xenon–hafnium neutral-atom pair in isolation, lowest electronic state found / scalar-relativistic r2SCAN / highest occupied molecular orbital energy at a separation of 0.9 Å -3.96 eV / highest occupied molecular orbital energy at a separation of 1 Å -4.15 eV / highest occupied molecular orbital energy at a separation of 1.1 Å -4.40 eV / highest occupied molecular orbital energy at a separation of 1.2 Å -3.71 eV / highest occupied molecular orbital energy at a separation of 1.3 Å -3.46 eV / highest occupied molecular orbital energy at a separation of 1.4 Å -3.23 eV
scandium–indium neutral-atom pair in isolation, lowest electronic state found / scalar-relativistic r2SCAN / highest occupied molecular orbital energy at a separation of 0.3 Å -3.50 eV / highest occupied molecular orbital energy at a separation of 0.35 Å -3.00 eV / highest occupied molecular orbital energy at a separation of 0.4 Å -3.42 eV / highest occupied molecular orbital energy at a separation of 0.45 Å -3.50 eV / highest occupied molecular orbital energy at a separation of 0.5 Å -3.35 eV / highest occupied molecular orbital energy at a separation of 0.6 Å -3.91 eV
carbon–bismuth neutral-atom pair in isolation, lowest electronic state found / scalar-relativistic r2SCAN / highest occupied molecular orbital energy at a separation of 0.5 Å -2.91 eV / highest occupied molecular orbital energy at a separation of 0.6 Å -2.61 eV / highest occupied molecular orbital energy at a separation of 0.7 Å -2.27 eV / highest occupied molecular orbital energy at a separation of 0.8 Å -1.89 eV / highest occupied molecular orbital energy at a separation of 0.9 Å -1.99 eV / highest occupied molecular orbital energy at a separation of 1 Å -2.55 eV
zinc–cadmium neutral-atom pair in isolation, lowest electronic state found / scalar-relativistic r2SCAN / highest occupied molecular orbital energy at a separation of 2.4 Å -4.75 eV / highest occupied molecular orbital energy at a separation of 2.6 Å -4.89 eV / highest occupied molecular orbital energy at a separation of 2.8 Å -5.04 eV / highest occupied molecular orbital energy at a separation of 3 Å -5.18 eV
an isolated pair of neutral Ag and Bi atoms, lowest electronic state found / scalar-relativistic r2SCAN / highest occupied molecular orbital energy at a separation of 0.9 Å -6.42 eV / highest occupied molecular orbital energy at a separation of 1 Å -6.41 eV / highest occupied molecular orbital energy at a separation of 1.1 Å -6.40 eV / highest occupied molecular orbital energy at a separation of 1.2 Å -5.39 eV / highest occupied molecular orbital energy at a separation of 1.3 Å -4.99 eV / highest occupied molecular orbital energy at a separation of 1.4 Å -4.94 eV
titanium–krypton neutral-atom pair in isolation, lowest electronic state found / scalar-relativistic r2SCAN / highest occupied molecular orbital energy at a separation of 0.6 Å -3.58 eV / highest occupied molecular orbital energy at a separation of 0.7 Å -3.48 eV / highest occupied molecular orbital energy at a separation of 0.8 Å -3.47 eV / highest occupied molecular orbital energy at a separation of 0.9 Å -3.90 eV / highest occupied molecular orbital energy at a separation of 1 Å -3.71 eV / highest occupied molecular orbital energy at a separation of 1.1 Å -4.03 eV
vanadium–gold neutral-atom pair in isolation, lowest electronic state found / scalar-relativistic r2SCAN / highest occupied molecular orbital energy at a separation of 1.3 Å -4.03 eV / highest occupied molecular orbital energy at a separation of 1.4 Å -3.66 eV / highest occupied molecular orbital energy at a separation of 1.5 Å -3.25 eV / highest occupied molecular orbital energy at a separation of 1.6 Å -3.37 eV / highest occupied molecular orbital energy at a separation of 1.8 Å -3.80 eV / highest occupied molecular orbital energy at a separation of 2 Å -3.88 eV
zinc–germanium neutral-atom pair in isolation, lowest electronic state found / scalar-relativistic r2SCAN / highest occupied molecular orbital energy at a separation of 1.2 Å -5.67 eV / highest occupied molecular orbital energy at a separation of 1.3 Å -5.81 eV / highest occupied molecular orbital energy at a separation of 1.4 Å -5.93 eV / highest occupied molecular orbital energy at a separation of 1.5 Å -5.73 eV / highest occupied molecular orbital energy at a separation of 1.6 Å -5.55 eV / highest occupied molecular orbital energy at a separation of 1.8 Å -5.25 eV
helium–tantalum neutral-atom pair in isolation, lowest electronic state found / scalar-relativistic r2SCAN / highest occupied molecular orbital energy at a separation of 0.8 Å -4.23 eV / highest occupied molecular orbital energy at a separation of 0.9 Å -4.16 eV / highest occupied molecular orbital energy at a separation of 1 Å -4.15 eV / highest occupied molecular orbital energy at a separation of 1.1 Å -4.18 eV / highest occupied molecular orbital energy at a separation of 1.2 Å -4.23 eV / highest occupied molecular orbital energy at a separation of 1.3 Å -4.26 eV
neon–cobalt neutral-atom pair in isolation, lowest electronic state found / scalar-relativistic r2SCAN / highest occupied molecular orbital energy at a separation of 1 Å -3.88 eV / highest occupied molecular orbital energy at a separation of 1.1 Å -3.77 eV / highest occupied molecular orbital energy at a separation of 1.2 Å -3.95 eV / highest occupied molecular orbital energy at a separation of 1.3 Å -3.94 eV / highest occupied molecular orbital energy at a separation of 1.4 Å -3.91 eV / highest occupied molecular orbital energy at a separation of 1.5 Å -4.02 eV
beryllium–krypton neutral-atom pair in isolation, lowest electronic state found / scalar-relativistic r2SCAN / highest occupied molecular orbital energy at a separation of 0.1 Å -3.04 eV / highest occupied molecular orbital energy at a separation of 0.125 Å -3.04 eV / highest occupied molecular orbital energy at a separation of 0.15 Å -3.14 eV / highest occupied molecular orbital energy at a separation of 0.2 Å -3.20 eV / highest occupied molecular orbital energy at a separation of 0.25 Å -3.27 eV / highest occupied molecular orbital energy at a separation of 0.3 Å -2.85 eV
an isolated pair of neutral Br atoms, lowest electronic state found / scalar-relativistic r2SCAN / highest occupied molecular orbital energy at a separation of 0.3 Å -3.79 eV / highest occupied molecular orbital energy at a separation of 0.35 Å -3.97 eV / highest occupied molecular orbital energy at a separation of 0.4 Å -2.89 eV / highest occupied molecular orbital energy at a separation of 0.45 Å -3.62 eV / highest occupied molecular orbital energy at a separation of 0.5 Å -4.04 eV / highest occupied molecular orbital energy at a separation of 0.6 Å -3.56 eV
potassium–germanium neutral-atom pair in isolation, lowest electronic state found / scalar-relativistic r2SCAN / highest occupied molecular orbital energy at a separation of 0.2 Å -4.91 eV / highest occupied molecular orbital energy at a separation of 0.25 Å -4.37 eV / highest occupied molecular orbital energy at a separation of 0.3 Å -4.11 eV / highest occupied molecular orbital energy at a separation of 0.35 Å -5.10 eV / highest occupied molecular orbital energy at a separation of 0.4 Å -4.86 eV / highest occupied molecular orbital energy at a separation of 0.45 Å -3.36 eV
boron–sodium neutral-atom pair in isolation, lowest electronic state found / scalar-relativistic r2SCAN / highest occupied molecular orbital energy at a separation of 2 Å -3.44 eV / highest occupied molecular orbital energy at a separation of 2.2 Å -3.25 eV
an isolated pair of neutral K and Xe atoms, lowest electronic state found / scalar-relativistic r2SCAN / highest occupied molecular orbital energy at a separation of 2 Å -2.40 eV / highest occupied molecular orbital energy at a separation of 2.2 Å -2.35 eV / highest occupied molecular orbital energy at a separation of 2.4 Å -2.32 eV / highest occupied molecular orbital energy at a separation of 2.6 Å -2.31 eV / highest occupied molecular orbital energy at a separation of 2.8 Å -2.31 eV / highest occupied molecular orbital energy at a separation of 3 Å -2.33 eV
an isolated pair of neutral Ru and Xe atoms, lowest electronic state found / scalar-relativistic r2SCAN / highest occupied molecular orbital energy at a separation of 0.8 Å -4.99 eV / highest occupied molecular orbital energy at a separation of 0.9 Å -4.72 eV / highest occupied molecular orbital energy at a separation of 1 Å -5.05 eV / highest occupied molecular orbital energy at a separation of 1.1 Å -5.64 eV / highest occupied molecular orbital energy at a separation of 1.2 Å -5.12 eV / highest occupied molecular orbital energy at a separation of 1.3 Å -5.16 eV
titanium–iron neutral-atom pair in isolation, lowest electronic state found / scalar-relativistic r2SCAN / highest occupied molecular orbital energy at a separation of 0.2 Å -2.66 eV / highest occupied molecular orbital energy at a separation of 0.25 Å -5.63 eV / highest occupied molecular orbital energy at a separation of 0.3 Å -5.60 eV / highest occupied molecular orbital energy at a separation of 0.35 Å -5.18 eV / highest occupied molecular orbital energy at a separation of 0.4 Å -4.98 eV / highest occupied molecular orbital energy at a separation of 0.45 Å -4.25 eV
an isolated pair of neutral Mo and Sn atoms, lowest electronic state found / scalar-relativistic r2SCAN / highest occupied molecular orbital energy at a separation of 0.35 Å -5.06 eV / highest occupied molecular orbital energy at a separation of 0.4 Å -4.76 eV / highest occupied molecular orbital energy at a separation of 0.45 Å -4.72 eV / highest occupied molecular orbital energy at a separation of 0.5 Å -4.75 eV / highest occupied molecular orbital energy at a separation of 0.6 Å -4.85 eV / highest occupied molecular orbital energy at a separation of 0.7 Å -4.57 eV
an isolated pair of neutral Ba and Tl atoms, lowest electronic state found / scalar-relativistic r2SCAN / highest occupied molecular orbital energy at a separation of 0.4 Å -4.95 eV / highest occupied molecular orbital energy at a separation of 0.45 Å -3.82 eV / highest occupied molecular orbital energy at a separation of 0.5 Å -3.70 eV / highest occupied molecular orbital energy at a separation of 0.6 Å -5.12 eV / highest occupied molecular orbital energy at a separation of 0.7 Å -3.16 eV / highest occupied molecular orbital energy at a separation of 0.8 Å -3.24 eV
strontium–lead neutral-atom pair in isolation, lowest electronic state found / scalar-relativistic r2SCAN / highest occupied molecular orbital energy at a separation of 0.35 Å -3.98 eV / highest occupied molecular orbital energy at a separation of 0.4 Å -2.33 eV / highest occupied molecular orbital energy at a separation of 0.45 Å -3.19 eV / highest occupied molecular orbital energy at a separation of 0.5 Å -3.40 eV / highest occupied molecular orbital energy at a separation of 0.6 Å -3.56 eV / highest occupied molecular orbital energy at a separation of 0.7 Å -4.08 eV
strontium–xenon neutral-atom pair in isolation, lowest electronic state found / scalar-relativistic r2SCAN / highest occupied molecular orbital energy at a separation of 0.35 Å -3.97 eV / highest occupied molecular orbital energy at a separation of 0.4 Å -3.37 eV / highest occupied molecular orbital energy at a separation of 0.45 Å -4.37 eV / highest occupied molecular orbital energy at a separation of 0.5 Å -4.67 eV / highest occupied molecular orbital energy at a separation of 0.6 Å -3.98 eV / highest occupied molecular orbital energy at a separation of 0.7 Å -3.44 eV
lithium–niobium neutral-atom pair in isolation, lowest electronic state found / scalar-relativistic r2SCAN / highest occupied molecular orbital energy at a separation of 0.8 Å -4.93 eV / highest occupied molecular orbital energy at a separation of 0.9 Å -4.85 eV / highest occupied molecular orbital energy at a separation of 1 Å -4.74 eV / highest occupied molecular orbital energy at a separation of 1.1 Å -4.65 eV / highest occupied molecular orbital energy at a separation of 1.2 Å -4.56 eV / highest occupied molecular orbital energy at a separation of 1.3 Å -3.55 eV
ruthenium–bismuth neutral-atom pair in isolation, lowest electronic state found / scalar-relativistic r2SCAN / highest occupied molecular orbital energy at a separation of 0.4 Å -4.84 eV / highest occupied molecular orbital energy at a separation of 0.45 Å -4.55 eV / highest occupied molecular orbital energy at a separation of 0.5 Å -3.91 eV / highest occupied molecular orbital energy at a separation of 0.6 Å -4.15 eV / highest occupied molecular orbital energy at a separation of 0.7 Å -2.32 eV / highest occupied molecular orbital energy at a separation of 0.8 Å -3.04 eV
tin–hafnium neutral-atom pair in isolation, lowest electronic state found / scalar-relativistic r2SCAN / highest occupied molecular orbital energy at a separation of 0.9 Å -4.32 eV / highest occupied molecular orbital energy at a separation of 1 Å -4.56 eV / highest occupied molecular orbital energy at a separation of 1.1 Å -4.43 eV / highest occupied molecular orbital energy at a separation of 1.2 Å -4.35 eV / highest occupied molecular orbital energy at a separation of 1.3 Å -4.88 eV / highest occupied molecular orbital energy at a separation of 1.4 Å -4.82 eV